Calculated properties

We ran r2SCAN on MnVO₂S₂ (Pm, monoclinic) (at p = 12 GPa) and found that its electronic DOS in a window of about ±0.2 eV centered on the Fermi energy is 0.329 states/eV per atom, its spin polarization near EF is 32.18 % and its largest local magnetic moment (spin contribution) is 2.928 μ_B. When TaTiRu₂ (P4/mmm, tetragonal) is calculated with PBEsol, the electronic DOS in a window of about ±0.2 eV centered on the Fermi energy is 0.784 states/eV per atom and the mean carrier speed at the Fermi energy is 3.183 10⁵ m/s. When MnFe3 (P4/mmm) (+1% biaxial strain in the (100) plane) is calculated with PBEsol, the electronic DOS in a window of about ±0.2 eV centered on the Fermi energy is 1.018 states/eV per atom, the mean carrier speed at the Fermi energy is 2.536 10⁵ m/s, the spin polarization near EF is 41.85 %, the largest local magnetic moment (spin contribution) is 2.317 μ_B, the E_strained − E_unstrained is 1.976 meV per atom and the average in-plane stress (tensile positive) is 2.927 GPa. When CoPt₂Ni₃ (Cm, monoclinic) (biaxially strained by +2.4% in the (100) plane) is calculated with PBEsol, the electronic DOS in a window of about ±0.2 eV centered on the Fermi energy is 1.349 states/eV per atom, the spin polarization near EF is -68.35 %, the largest local magnetic moment (spin contribution) is 1.885 μ_B, the E_strained − E_unstrained is 12.02 meV per atom and the average in-plane stress (tensile positive) is 6.040 GPa. When Th₂SbN₂ (I4/mmm, tetragonal) (biaxially strained by -1% in the (001) plane) is calculated with PBEsol, the electronic DOS in a window of about ±0.2 eV centered on the Fermi energy is 0.196 states/eV per atom, the E_strained − E_unstrained is 2.630 meV per atom and the average in-plane stress (tensile positive) is -1.952 GPa. When Li₂NbOsS₆ (R3̄, rhombohedral) (at p = 8 GPa) is calculated with PBE, the electronic DOS in a window of about ±0.2 eV centered on the Fermi energy is 0.643 states/eV per atom. We ran PBE on AuPd (P6₃/mmc, hexagonal) and found that its electronic DOS in a window of about ±0.2 eV centered on the Fermi energy is 1.062 states/eV per atom. We ran r2SCAN on Na₃Bi₂ (C2/c, monoclinic) (remark: doubtful) and found that its electronic DOS in a window of about ±0.2 eV centered on the Fermi energy is 0.283 states/eV per atom.